Simulation summary

compound; symmetry; case; functional; remark; result
CaF2; Fm-3m; interstitial Cl, in the lowest form on its migration path; HSE06; not checked against measurements; "relaxation volume at charge +1, Fermi level at the top of the valence band 27.8 Å³; ΔV_rel (q = +1, E_F = E_C) 40.0 Å³"
SiO2; P4_2/mnm; rutile-type, pulled along [001] with all other stress components at zero; r2SCAN; past the first instability in r2SCAN; "frequency of the softest non-translational phonon mode in a small supercell under 17.5% tensile strain (negative values denote imaginary modes) -4.38 THz; frequency of the softest non-translational phonon mode in a small supercell under 20% tensile strain (negative values denote imaginary modes) -6.66 THz"
Hf(NMe2)4 adsorbed on bare WC(0001), ending in W; -; not dissociated, surface concentration 1.14E14 cm-2; r2SCAN+rVV10; at best metastable, as a reacted form is lower in r2SCAN+rVV10; "E_def(surface) 0.31 eV; adsorbate strain energy (distortion/interaction analysis) 1.33 eV; adsorbate-slab interaction energy, excluding deformation energies -5.52 eV; E_ads,nl (nonlocal dispersion part of the adsorption energy) -1.49 eV"
the reaction CH3OH* → CH3O* + H* on Rh(111) precovered with 1.9 (EtCp) per nm²; -; 1.57 nm² cell; harmonic transition-state theory on optB88-vdW//rev-vdW-DF2; the same calculation in rev-vdW-DF2 missed its lab check on clean surfaces' barriers; "log10 of the forward rate constant in s⁻¹ at 200 °C 5.3; log10 of the forward rate constant in s⁻¹ at 300 °C 6.4; log10 of the forward rate constant in s⁻¹ at 400 °C 7.2; log10 of the reverse rate constant in s⁻¹ at 300 °C, per site at unit coverages 6.9"
hydroxylated m-ZrO2(-111) slab with 4.5 bridge-bonded OH per nm² of surface; -; "Cl atom (in Cl4Ta; bonded to Ta) of the adsorbed product of the step O-H* + TaCl5 → O-TaCl4* + HCl, surface coverage 0.75 nm⁻²"; PBEsol ΔSCF on r2SCAN+rVV10 geometries; "its lab check passed, but had no case like this; the product may have lower forms"; Cl 2p3/2 core-level binding energy (CLBE, from the surface's pre-adsorption vacuum level, aligned to one measured peak) 203.16 eV
an O vacancy with added H near the interface of amorphous HfO2 on amorphous Al2O3; -; 1.9 Å into the amorphous HfO2 from interface 1; HSE06; "one site in one model; the defect moves or rebonds away from this site; a lower structure may be missing; the passivant doesn't stay bonded at the defect; a nearby site is lower; a lower state of another sort isn't counted; includes a wider rearrangement of the stack; not checked against measurements"; "binding energy of H relative to interstitial H at 5.8 Å into the amorphous HfO2, positive for bound, E_F at the a-HfO2 VBM -1.79 eV; binding energy (positive if bound) relative to interstitial H 5.8 Å into the amorphous HfO2, Fermi level at mid-gap of amorphous HfO2 -1.79 eV"
ZrSiO4; I41/amd; N on O's site next to P on Si's site, charge -2, Cs symmetry, local vibrational mode: the 3rd highest of 3, in a phonon gap; PBEsol at r2SCAN's lattice; its lab check passed, but had no case like this; harmonic wavenumber ν̃ 736 1/cm
amorphous HfO2 with 6.7 OH per nm²; -; "C atom (bonded to 3 H and N; one of 8 alike) of intact adsorbed Mo(NMe2)4, coverage 0.84 per nm²"; HSE06 ΔSCF on r2SCAN+rVV10 geometries; "not checked against measurements; one small patch, and a learned potential made the glass; a lower magnetic state wasn't used; at best metastable, as a reacted form is lower"; C 1s ΔE_B vs. gas-phase Mo(NMe2)4 C bonded to 3 H and N -0.64 eV
In-Ga-Zn oxide (amorphous, 2:1:3 metal atomic ratio); -; "O atom (bonded to 1 In, 1 Ga and 2 Zn; 3.54 Å from the defect) at interstitial H (charge -1; as H on metal; nearest metals Zn at 1.6 Å, Zn at 1.7 Å, Ga at 2.5 Å, Zn at 2.5 Å and Ga at 3.0 Å)"; LAK on r2SCAN geometries; "such values missed their lab check; a learned potential made the glass; usually not the lowest form at this charge; the sign means little, as η is near 1"; ¹⁷O quadrupolar coupling constant C_Q -2.27 MHz
Ru-Al compound Ru2Al3; I4/mmm; interstitial argon atom, preferred site, Ar with 2 Al and 4 Ru as neighbors, host Al displaced from regular lattice positions; r2SCAN; rough, from a coarse k-mesh; defect relaxation volume 26.3 Å³
ZrSSe (S-Zr-Se from the bottom) on GaSe bilayer in AbbA CaB stacking; -; registry given bottom first, anions in caps, strained to a shared lattice constant a; rev-vdW-DF2; not checked against measurements; "Δφ (electrostatic potential in vacuum, above minus below) -47.4 mV; interlayer shear mode (SM) frequency for rigid layers 11.6 1/cm; ω_LBM (rigid layers) 28.8 1/cm"
gas-phase dissociative electron attachment e⁻ + Cu(thd)2 → Cu(thd) + thd⁻; -; thd: 2,2,6,6-tetramethyl-3,5-heptanedionato; B2GP-PLYP-D3(BJ)//ωB97X-D3(BJ); not checked against measurements; E_th (thermochemical, 0 K) -0.05 eV
amorphous Ga-Zn oxide (Ga:Zn = 1:2); -; "O atom (bonded to 1 Ga and 3 Zn; 3.21 Å from the defect) at an O vacancy (charge 0; the missing O was bonded to 1 Ga and 2 Zn; nearest metals Zn at 1.6 Å, Zn at 1.6 Å, Ga at 1.6 Å, Zn at 3.3 Å and Zn at 3.4 Å)"; r2SCAN; "not checked against measurements; a learned potential made the glass; with the core hole its sign may differ"; "O 1s BE shift (initial state only) vs. mean O BE of the defect-free film 0.20 eV; initial-state oxygen 1s core-electron binding energy minus that of the same atom without the defect -0.09 eV"
P_Si near the SiO2/Si3N4 interface; -; 0.9 Å deep in the a-SiO2 layer measured from interface 2, bonded to 1 N and 3 O; HSE06; "one site in one model; a metastable level; this method missed its lab check"; "E_t − E_v (+1/0), a-Si3N4 2.63 eV; trap depth below the conduction band of amorphous Si3N4, +1/0 transition 1.82 eV; E_t − E_v (+1/0), a-SiO2 4.96 eV; trap depth below the conduction band of amorphous SiO2, +1/0 transition 2.51 eV; E_t − E_v (0/-1), a-Si3N4 2.26 eV; trap depth below the conduction band of amorphous Si3N4, 0/-1 transition 2.18 eV"
bare Ir(111) surface; -; ordered monolayer of the phosphonic acid C10H6F17O3P (R-PO(OH)2 → RPO3H* + ½ H2, R = 1H,1H,2H,2H-perfluorodecyl); r2SCAN+rVV10 on rev-vdW-DF2 geometries; this kind of calculation missed its lab check; optimal packing density among 2.24, 2.62 and 3.14 (lowest energy per molecule) 3.14 molecules/nm²
first intermediate in the aqueous cleavage of the Si-N bond of Si(NH2)2(OH)-NH2 (a cluster model of silicon nitride) by OH⁻ with N(CH3)4⁺; -; "3 further explicit waters, etchant at 1 mol/L, its parts already together, associative path; at this point: adduct"; ωB97M-V/SMD//B3LYP-D4; -; "Si(central)–N(leaving) Wiberg index 0.72; q_IAO(central Si) 1.73 e; charge of the departing N atom in the intrinsic atomic orbital basis -1.01 e"
reaction Ni(dmap)2* → Ni(CH3N(CH3)CH2C(CH3)O)(dmap)* + H* on Ni/Si-terminated NiSi(111) precovered with 2.6 N(CH3)2 per nm²; -; 1.54 nm² cell, dmap: 1-dimethylamino-2-propoxide; r2SCAN+rVV10//rev-vdW-DF2; "the same calculation in rev-vdW-DF2 missed its lab check on clean surfaces' barriers; the layer rearranges into a higher form than its reference, and a lower one may exist; a lower path, on which other bonds change too, may exist"; E_a from the adsorbed reactant 2.05 eV
decomposition of Zn(Me-amd)(C2H5)* to Zn(C2H5)* + Me-amd* on the (0001) face of Co; -; Me-amd: N,N'-dimethylacetamidinate; r2SCAN+rVV10//rev-vdW-DF2; "the same calculation in rev-vdW-DF2 missed its lab check; no saddle, as the path falls straight to the products; a reactant or product has no intact minimum"; barrier along the proposed path, relative to the gas-phase reactant -2.44 eV
In-Ga-Zn oxide (amorphous, 1:3:2 metal atomic ratio); -; "Zn atom (bonded to 4 O; 2.79 Å from the defect) at interstitial H (charge -1; as H on metal; nearest metals Ga at 1.8 Å, Zn at 1.8 Å, Zn at 2.8 Å, In at 2.9 Å and Ga at 3.1 Å)"; HSE06 on r2SCAN geometries; "such values missed their lab check; a learned potential made the glass; usually not the lowest form at this charge"; zinc-67 quadrupolar coupling C_Q -17.2 MHz
titanium nitride (Ti2N); P4_2/mnm; scandium on the titanium site, element-rich limits at μ_i = μ_i(pure element) or where a vacancy formation energy reaches zero, other compounds neglected; optB86b-vdW on r2SCAN geometries; not checked against measurements; "solution energy of Sc under Ti-rich conditions, relative to bulk Sc 0.43 eV; solution energy of Sc under N-rich conditions, relative to bulk Sc -1.75 eV"
hydrogen atom adsorbed on the (111) surface of palladium; -; least tightly bound of 9 adsorbed H per cell (15.1 per nm²), on its energetically most favorable site, with the others kept on the surface; rev-vdW-DF2; -; "lowest of three vibrational eigenfrequencies with only the H atom free to move 868 1/cm; vibrational wavenumber of H in the frozen host (intermediate mode of three) 874 1/cm; largest of the three hydrogen vibration frequencies in the rigid-lattice approximation 1035 1/cm"
the reaction H2* → 2 H* on Ru/Si-terminated CsCl-type RuSi(110) precovered with 14.4 H per nm²; -; 0.97 nm² cell; rev-vdW-DF2; "this method missed its lab check on clean surfaces' barriers; getting through the layer probably has a higher barrier; it binds differently on the clean surface"; transition-state energy relative to that on the clean surface, both referenced to the gas phase 0.24 eV
4H-SiC; -; complex of silicon on the carbon site and titanium on the silicon site, 4H polytype, charge +1, spin 1/2, on the quasi-cubic site of C and the quasi-cubic site of Si, about C3v symmetry, nucleus: Si with 4 C at 1.84 to 1.98 Å and 1 Ti at 2.57 Å, 4.62 Å from the atom with the most spin, mean of 3 alike; r2SCAN on HSE06 geometries; the isotropic part lacks core polarization; "²⁹Si isotropic hf coupling (A_xx + A_yy + A_zz)/3 -4.27 MHz; ²⁹Si anisotropic hyperfine parameter b (with A∥ = a + 2b) -3.25 MHz"
initially bare MgO(100), then modified (O replaced by 2 Cl: 5.7 per nm²); -; recoil ejection of MgCl from the surface, kick along the outward normal to the group MgCl as a whole with ligands that it shared with its neighbours, which has 5 Mg-Cl and 1 Cl-Mg bonds to the surface and whose Mg lies 1.42 Å below the highest atom, 1.41 nm² cell at 0 K, one trajectory after a recoil of 7.92 eV, the departing fragment being the kicked atoms with any ligands that hung on them, less any that have broken away; r2SCAN molecular dynamics; -; "E_kin,n of the outgoing fragment at 10.16 fs 7.57 eV; E_kin,n of the outgoing fragment at 21.25 fs 6.86 eV; E_kin,n of the outgoing fragment at 32.84 fs 6.04 eV; E_kin,n of the outgoing fragment at 43.04 fs 5.24 eV; E_kin,n of the outgoing fragment at 56.55 fs 4.15 eV; E_kin,n of the outgoing fragment at 70.92 fs 3.09 eV"